DFT results

Formula; Symmetry; System; Theory; Remark; Result; experiment
orthorhombic WRe2Fe2CoP3(110) surface; No. 62; -; DFT (r2SCAN); -; work function φ 4.49 eV; -
triclinic Au5RuSb5BrF36; No. 2; -; r²SCAN+rVV10; the magnetic order is undecided; "maximum magnetic moment on an individual atom 1.53 μ_B; magnetization 0.05 T; min(E_non-FM) − E_FM 0.0 meV per magnetic atom"; -
hexagonal Zr-Tc-Al compound Zr2TcAl3; No. 194; -; DFT (r2SCAN); -; magnetic moment per atom 0.00 Bohr magnetons per atom; -
Li7Cu(SO4)4·4H2O; P1; -; hybrid DFT (HSE06); -; computed E_g 4.55 eV; -
orthorhombic Ba-Sr-Cu compound BaSrCu2; No. 59; -; DFT (r2SCAN); -; "calculated density 4.58 g/cm³; E_hull (compound itself excluded from the hull) 47 meV atom⁻¹; E_coh per atom 2.92 eV per atom; density of states at the Fermi level 0.52 per eV per atom"; -
trigonal magnesium hafnium nitride (MgHf2N3); No. 164; (10-12)-oriented surface, slab: large; BEEF-vdW, on RPBE's structures; -; E_ads(H) from BEEF-vdW -0.40 eV; -
hexagonal strontium calcium vanadium oxide (Sr2Ca3V3O13); No. 174; -; r²SCAN+U; -; magnetic moment per atom 0.00 Bohr magnetons per atom; -
Al; P4132; -; DFT (r2SCAN); -; "modulus of rigidity (G) 21 GPa; Young's modulus of elasticity 57 GPa"; Al (Fm-3m): shear modulus 26 GPa (typical value), Young's modulus 69 GPa (wire)
monoclinic cobalt aluminum oxide (CoAl3O6); No. 8; (20-1)-oriented surface, ISPIN = 1; DFT (r2SCAN); -; surface energy per unit area 1.29 J/m2; -
orthorhombic titanium nitride (Ti3N2); No. 70; -; DFT (r2SCAN); -; formation energy per atom -1.68 eV per atom; -
alpha-Bi2Ti4O11(201) surface; -; -; DFT (r2SCAN); -; surface energy per unit area 0.86 J/m2; -
monoclinic Na6LiAl3Ge2O12(010) surface; No. 7; -; DFT (r2SCAN); -; surface energy per unit area 1.15 J/m2; -
monoclinic W24N47H; No. 5; -; r²SCANh; -; calculated density 5.84 g/cm³; -
Hf3N4; Fd-3m; -; DFT (r2SCAN); -; "calculated density 10.63 g/cm³; E_hull (compound itself excluded from the hull) 22 meV atom⁻¹; E_coh per atom 7.36 eV per atom"; Hf3N4 (cubic (c-Hf3N4), I-43d): density 13.06 g/cm³
Ni3Nb7O20; P-1; neutral O vacancy, O-rich; DFT (r2SCAN); -; E_f 4.17 eV; -
monoclinic Ni-Ir-Au compound Ni8Ir15Au4; No. 12; -; DFT (r2SCAN); -; bulk modulus K 255 GPa; -
MnAlSi; P4/nmm; -; DFT (r2SCAN); -; "calculated density 4.38 g/cm³; E_hull (compound itself excluded from the hull) 37 meV atom⁻¹; E_coh per atom 4.11 eV per atom; density of states at the Fermi level 0.30 per eV per atom"; -
cubic beryllium aluminum oxide (BeAl2O4); No. 227; start: r²SCAN; G₀W₀@r²SCAN; -; "minimum direct G0W0 band gap (r2SCAN starting point) 10.24 eV; direct QP gap minus fundamental QP gap (G_0W_0 from r2SCAN) 0.00 eV"; BeAl2O4 (chrysoberyl, Pnma): band gap 9.0 eV (single crystal)
monoclinic SiSe2; No. 14; -; r²SCAN+rVV10; -; "calculated density 3.87 g/cm³; E_hull (compound itself excluded from the hull) -502 meV atom⁻¹; E_coh per atom 3.90 eV per atom"; "SiSe2 (Ibam): density 3.65 g/cm³; SiSe2 (phase not stated): cohesive energy 3.61 eV per atom (heats of formation)"
tetragonal zirconium arsenide (Zr2As); No. 139; -; r²SCAN+rVV10; -; bulk modulus K 132 GPa; -
La3TbAu2As4; R-3m; -; DFT (r2SCAN); 4f moments left out; magnetic moment per atom 0.00 Bohr magnetons per atom; -
rhombohedral GeSb2Te; No. 160; -; r²SCAN+rVV10; -; V/N 29.8 Å^3/atom; -
monoclinic MgBe2(PO4)2; No. 15; -; DFT (r2SCAN); -; bulk modulus K 82 GPa; -
tetragonal RbK2Ta(O2)4; No. 121; -; r²SCAN+rVV10; -; "modulus of rigidity (G) 20 GPa; Young's modulus of elasticity 52 GPa"; -
BaSiN2; Cmce; (010) surface; DFT (r2SCAN); on (010), next to Ba and N; "activation barrier E_a for H2(ads) dissociation calculated with the r2SCAN functional 0.05 eV; r2SCAN transition-state energy for H2 dissociation -0.07 eV; adsorption energy ΔE_ads of H2 dissociated into neighboring fragments, calculated with r2SCAN -0.42 eV"; -
tetragonal CaSnTeSe; No. 123; -; hybrid DFT (HSE06); -; computed E_g 0.17 eV; -
tetragonal Na2ScHf2As3S2; No. 139; -; DFT (r2SCAN); -; V/N 20.8 Å^3/atom; -
monoclinic hafnium titanium oxide (Hf2TiO6); No. 15; -; r²SCAN+U; -; "modulus of rigidity (G) 97 GPa; Young's modulus of elasticity 257 GPa"; -
monoclinic tantalum tungsten chromium carbide (Ta5WCrC5); No. 8; (401)-oriented surface; DFT (r2SCAN); -; surface energy per unit area 2.09 J/m2; -
orthorhombic AlPoAt; No. 62; Be_Al; the study of a defect (r²SCAN+rVV10, along one configuration coordinate); -; defect Huang-Rhys factor S 10.9; -
V16Cd8C11; P2/m; -; DFT (r2SCAN); -; formation energy per atom -0.45 eV per atom; -
cubic Li-Ta-Ga compound Li2TaGa; No. 216; -; DFT (r2SCAN); -; formation energy per atom 0.24 eV per atom; -